DFT results

a 2-atom Ta cluster on Cu(111), lowest form found, unreacted with the surface
functional: GGA-PBEsol
remark: the same calculation in r2SCAN+rVV10 missed its lab check
E_b/n relative to isolated adatoms (positive = attractive): 1.31 eV
reaction energy for cluster(N) → cluster(N−1) + isolated adatom, all adsorbed: 2.63 eV
energy per atom above the bulk-metal reference: 3.04 eV
cluster binding energy per atom with respect to atoms in vacuum (> 0 if bound): 5.90 eV

gaseous CHF2CF2, name: 1,1,2,2-tetrafluoroethyl radical
functional: ωB97M-V//ωB97X-D3(BJ)
carbon 2p content of the orbital containing the added electron in the relaxed negative ion: 52 %
carbon 2s content of the orbital containing the added electron in the relaxed negative ion: 20 %
fluorine 2p content of the orbital containing the added electron in the relaxed negative ion: 17 %
hydrogen 1s content of the orbital containing the added electron in the relaxed negative ion: 5 %
excess-electron orbital weight outside the occupied free-atom shells (relaxed anion): 6 %
root-mean-square radius of the excess electron's orbital at the optimized anion geometry: 1.4 Å

amorphous SiO2 with a surface OH density of 4.1 nm⁻², N atom (in a molecule with no bond to the surface; bonded to H, C and Si; accepting an H bond from O) of intact adsorbed SiH2(NHtBu)2, coverage 0.69 per nm²
functional: r²SCAN ΔSCF on r²SCAN+rVV10 geometries
remark: its lab check passed, but had no case like this; one small patch, and a learned potential made the glass; the surface is metastable, as it has a lower form
N 1s core ionization energy (relative to the vacuum level of the surface with no adsorbate, calibrated using one experimental peak): 403.95 eV

Hf5Si3 [P63/mcm, #193], r2SCAN structure
functional: GGA-PBEsol
resistivity–mean free path product for transport along a, constant-λ approximation: 28.9 ×10⁻¹⁶ Ω m²
ρ₀λ product along c (constant mean free path approximation): 16.7 ×10⁻¹⁶ Ω m²
resistivity times electron mean free path (same λ for all states, from the directional mean of the conductivity): 23.2 ×10⁻¹⁶ Ω m²

*SiHF → *SiH + *F over Ir(111)
functional: RPBE//rev-vdW-DF2
activation energy from the adsorbed reactant: 1.27 eV

platinum (111) surface with adsorbed CO, 1.29 nm² cell
functional: rev-vdW-DF2
surface work function at 7.0 adsorbates/nm²: 6.19 eV
Bader net charge per adsorbed species (mean) at 7.0/nm²: -0.06 e
surface work function at 9.3 adsorbates/nm²: 6.39 eV
Bader net charge per adsorbed species (mean) at 9.3/nm²: -0.09 e
surface work function at 11.7 adsorbates/nm²: 6.02 eV
Bader net charge per adsorbed species (mean) at 11.7/nm²: -0.08 e

a-In–Ga–Zn–O with cation ratio In:Ga:Zn = 5:1:6, In atom (neighbours O at 2.04, 2.12, 2.17, 2.21 and 2.25 Å; nearest metal In at 3.13 Å; 3.01 Å from the defect) at an O vacancy holding one H (charge 0; as H on metal; the missing O was bonded to 3 In and 1 Ga; nearest metals In at 2.2 Å, Ga at 2.5 Å, In at 2.7 Å, In at 2.9 Å and Zn at 3.4 Å)
functional: LAK on r²SCAN geometries
remark: a learned potential made the glass; it may ionize in a larger cell; this form is never the stable one in HSE06
local s spin magnetization inside the PAW sphere: 0.003 electrons
p-projected spin density integrated over the atomic PAW sphere: 0.002 electrons
d-projected spin population within the atomic PAW sphere: 0.001 electrons

an adlayer of HCOO on Ni(111), 0.85 nm² cell
functional: rev-vdW-DF2
remark: not checked against measurements
average formation energy ΔE_form per adsorbed species at 8.3 adsorbates/nm², with gaseous H2O, CH4 and H2 as references: 1.39 eV
average formation energy ΔE_form per adsorbed species at 9.4 adsorbates/nm², with gaseous H2O, CH4 and H2 as references: 1.59 eV

a-In–Ga–Zn–O with cation ratio In:Ga:Zn = 2:1:1, Ga atom (bonded to 4 O; 2.75 Å from the defect) at an O vacancy (charge +2; the missing O was bonded to 1 In and 2 Ga; nearest metals In at 2.1 Å, Ga at 2.6 Å, Ga at 2.7 Å, Zn at 3.2 Å and In at 3.3 Å)
functional: r²SCAN
remark: not checked against measurements; a learned potential made the glass; without the cell's charged background, about 0.2 eV higher per unit of positive charge; with the core hole its sign may differ
Ga 1s binding energy shift in the initial-state approximation, relative to the Ga mean in the pristine film: 0.28 eV
Ga 1s binding energy shift in the initial-state approximation, relative to the same atom without the defect: 0.22 eV

wurtzite GaN with 12.5% Be and 12.5% Hf on the cation sublattice, stress-free, one quasi-random Ga36Be6Hf6N48 cell
functional: r²SCAN+rVV10
effective number of nearest neighbors of N: 3.9
average length of bonds to N: 1.940 Å

gaseous Co(OMe), name: methoxocobalt
functional: ωB97X-D3(BJ)
remark: a ground state's spin is unsure
zero-point energy: 1.110 eV
minimum harmonic frequency ω_min: 99 1/cm
highest harmonic frequency ω_max: 3053 1/cm

surface step W(CH3)* + H* → W* + CH4* over Si-terminated WSi2(112) (tetragonal phase)
functional: r²SCAN+rVV10//rev-vdW-DF2
remark: this method puts whole depositions too far uphill
energy change of the surface reaction, each species adsorbed on its own: 1.10 eV